Simulation summary

- MgSc2N (space group No. 194), (11-20) surface, 4.8 Å thin film: GGA-PBEsol surface energy per unit area 1.50 J m⁻²